Computed values

rutile-type ZrO2 in P42/mnm, temperature: 600 by r2SCAN → LTC in the direction of easiest heat flow at 600 K from the phonon Boltzmann equation at the r2SCAN level 10.84 W/(m·K), directionally averaged lattice thermal conductivity κl at 600 K for a monoisotopic composition (Peierls–Boltzmann equation, r2SCAN) 8.60 W/(m·K), four-phonon scattering rate of heat-carrying phonons normalized to their total rate at 600 K (Boltzmann equation, r2SCAN functional) 12 %, MFP below which phonons contribute 50% of κ_lat at 600 K (r²SCAN, BTE) 12.7 nm